{"formula": "Cl interstitial at the WSi2/Si interface with WSi2(110) ∥ Si(111)", "case": "areal density 1.95 × 10¹⁴ cm⁻²", "xc": "r2SCAN", "remark": "another sort of site lies lower; the contact is strongly strained; a lone dopant may differ; an idealized interface; this method failed its lab check", "partition energy ΔE_part (WSi2 − Si) [eV]": 7.30}
{"formula": "Bi_Si at the ScSi(010)/Si(001) interface", "case": "areal density 1.69 × 10¹⁴ cm⁻²", "xc": "HSE06", "remark": "a lone dopant may differ; an idealized interface; the same calculation in r2SCAN failed its lab check", "partition energy ΔE_part (ScSi − Si) [eV]": -0.46}
{"formula": "chlorine interstitial at the interface between In0.5Al0.5P and the In0.5Ga0.5P(001) substrate", "case": "areal density 1.55 × 10¹⁴ cm⁻²", "xc": "r2SCAN", "partition energy in In0.5Al0.5P relative to In0.5Ga0.5P [eV]": -0.11}
{"formula": "C49-TiSi2(010)/Si(001) interface with Bi substituted for Si", "case": "areal density 1.69 × 10¹⁴ cm⁻²", "xc": "HSE06", "remark": "the contact is strongly strained; the reference site may not be converged; a lone dopant may differ; an idealized interface; the same calculation in r2SCAN failed its lab check", "partition energy, bulk C49-TiSi2 minus bulk Si [eV]": 1.67}